Calculated properties

Experimentally, SnO2 (rutile, P42/mnm) has a formation enthalpy of -580 kJ/mol.
Task: estimate the r²SCAN result for fluorite-type stannic oxide.
Answer: ΔH_f -1.59 eV per atom

Task: estimate the LDA result for an atomically thin sheet of cadmium(II) oxide (remark: doubtful).
Answer: ΔH_f -0.84 eV per atom

Task: estimate the GW (G0W0@LDA) result for ordered Sc0.5Al0.5N [P4/mmm] (+1.2% (100) biaxial strain).
Answer: theoretical electronic band gap 1.71 eV

Q: What does PBE give for a sheet of Ge2PBr (-2.4% uniaxial strain along a shortest lattice vector)?
A: The conduction band minimum below the vacuum level is 4.37 eV.

Q: What does PBEsol give for M'-type yttrium tantalate (+1% (100) biaxial strain, out-of-plane dimension fixed)?
A: The reciprocal of the direction-averaged inverse hole effective mass is 1.905 m0, the E_strained − E_unstrained is 2.273 meV/atom and the average in-plane stress (σ_xx + σ_yy)/2 (tensile > 0) is 3.311 GPa.

Task: estimate the PBE result for NbWMo5 [Fmm2].
Answer: theoretical electronic band gap 0.00 eV

Q: What does rVV10 give for MnNBr [P-6m2] (at a pressure of 2 GPa) (remark: not the ground state)?
A: The magnetic moment is 1.33 Bohr magnetons per atom.

Task: estimate the optB86b-vdW result for Pt5Co4Fe3 [Pmmm].
Answer: magnetic moment 1.45 Bohr magnetons per atom